Simulation summary

transition-state theory on optB88-vdW//r²SCAN+rVV10 gives bis(ethylcyclopentadienyl)ruthenium adsorbed on a full inhibitor layer of aniline (bound by aniline → aniline*; 3.3 per nm²) on a-HfO2 with 6.7 F/nm² (simulation cell cross-section 1.19 nm²) (remark: not checked against measurements; one patch of a glass that a learned potential made; the slab has a lower form; with estimated vibrations) a Arrhenius activation energy of molecular desorption (250 °C) of 0.97 eV, a log10 of the rate constant of molecular desorption in s⁻¹ (150 °C) of 6.7, a log10 of the rate constant of molecular desorption in s⁻¹ (250 °C) of 8.9 and a log10 of the rate constant of molecular desorption in s⁻¹ (350 °C) of 10.4.